Simulation summary

Q: What does optB86b-vdW on r²SCAN geometries give for Li hopping between interstitial positions in B2 Ti1 (P6/mmm, no. 191) (remark: not checked against measurements; may not be converged with the cell's size)?
A: The transition-state solution energy of Li, highest saddle, vs. elemental bulk Li is 6.54 eV.

Q: What does HSE06 give for a near-interface interstitial O atom in the Al$_2$O$_3$-on-GaN(0001) stack (2.2 Å into the GaN from interface 1, the Ga face, (0001), of GaN against Al2O3, bonded to 4 Ga at charge +2, bonded to 3 Ga at charge -2) (remark: one site in one model; one charge is only metastable; this method missed its lab check)?
A: The defect transition level (0/-1) above E$_V$ of GaN is 3.39 eV, the depth of the (0/-1) level below the GaN conduction band minimum is -0.18 eV, the Fermi level above the amorphous Al$_2$O$_3$ VBM at which charge states 0 and -1 have equal formation energy is 3.79 eV and the trap level (0/-1) below E$_C$ of a-Al$_2$O$_3$ is 1.64 eV.

Task: estimate the r2SCAN result for In-site Mo paired with the O self-interstitial (Mo$_{In}$–O$_{i}$) in bixbyite In$_2$O$_3$ (Ia$\bar{3}$, no. 206) (charge 0, C1 symmetry, local vibrational mode: the 6th highest of 6, mostly of atoms other than the defect's O, in a phonon gap) (remark: its lab check passed, but had no case like this).
Answer: mode frequency (harmonic) 275 cm⁻¹

Q: What does r²SCAN+rVV10//rev-vdW-DF2 give for hydrogen loss from adsorbed H$_2$O$_2$ (H$_2$O$_2$* → OOH* + H*) on the Ir(111) slab carrying 1.9 preadsorbed C5H4Me groups per nm² (1.61 nm² of surface per periodic cell) (remark: the same calculation in rev-vdW-DF2 missed its lab check on clean surfaces' barriers)?
A: The activation energy (E$_a$) relative to the adsorbed reactant state is 0.45 eV.

Q: What does r2SCAN give for germanium-doped P6₃mc InN with 1.39% substitution on the indium sublattice (4.5×10²⁰ dopant atoms/cm³) (without spin-orbit coupling, periodic arrangement of neutral dopant atoms, undoped bulk r2SCAN cell dimensions) (remark: the same calculation in HSE06 missed its lab check)?
A: The increase in the optical gap ΔE$_g$,opt (undoped host, rigid bands, equal electron density) is 1.357 eV, the electron effective mass from the plasma frequency (undoped host, rigid bands, same n) is 0.334 m₀ and the unscreened Drude plasma frequency of the pure host with equivalent rigid-band electron doping is 1.36 eV.

Q: What does r²SCAN ΔSCF on r²SCAN+rVV10 geometries give for a Si atom (in C6H14NSi; bonded to N, and to 3 Pd of the surface) of reacted SiH3(NiPr2) (split into C6H14NSi (on Pd) and 3 × H (on Pd)) on bare Pd(111) surface (surface coverage 0.95 nm⁻²) (remark: its lab check passed, but had no case like this; other products may be lower)?
A: The Si 2p3/2 core-level binding energy (CLBE, Fermi-level reference, aligned to one measured peak) is 99.67 eV.

Task: estimate the PBEsol on HSE06 geometries result for Al on Si's site next to B on Si's site in Si2N2O (Cmc21) (charge 0, spin 1, about C1 symmetry, nucleus: N with 1 B at 1.66 Å and 2 Si at 1.81 to 1.82 Å, 2.64 Å from the atom with the most spin).
Answer: ¹⁴N Fermi contact hyperfine constant 8.62 MHz, ¹⁴N dipolar HFCC A$_{dip}$ (A∥ = A$_{iso}$ + 2A_dip) 12.8 MHz, ¹⁴N NQCC 1.70 MHz and atomic spin population (Voronoi partitioning) 0.549 electrons

Q: What does r2SCAN give for a Ga atom (bonded to 4 O; 4.00 Å from the defect) at an O vacancy with one H 2.8 Å away (charge -1; as H on metal; the missing O was bonded to 3 Ga; the metals nearest to the vacant site are Ga at 1.5 Å, Ga at 1.7 Å, Ga at 2.2 Å, Ga at 3.2 Å and Ga at 3.3 Å) in a-InGaO (In:Ga = 1:5) (remark: not checked against measurements; a learned potential made the glass; metals trap two of the electrons, and in HSE06 such forms are almost never as stable as charge +1; without the cell's charged background, about 0.2 eV higher per unit of positive charge; with the core hole its sign may differ)?
A: The initial-state Ga 1s binding energy relative to the average for gallium in the defect-free film is 0.11 eV and the Ga 1s binding energy shift without final-state effects, relative to the same atom in the absence of the defect is 0.05 eV.